Simulation summary

## m-HfO2(010) with TiN(001) top and bottom electrodes, Ti atom (bonded to 5 N at 2.02 to 2.20 Å and 1 F at 2.17 Å; bonded to the added F; in the electrode's outer plane) at F on O's site (2.1 Å into the monoclinic HfO2(010) from the electrode's outer plane) in a stack
r2SCAN ΔSCF results
remark: atoms' shifts narrowly missed their lab check; one small model of the interface; the stack has a lower, rebuilt form; includes a wider rearrangement of the stack; atoms move off their sites
core-level Ti 2p binding-energy shift (relative to the same atom without the defect): -0.11 eV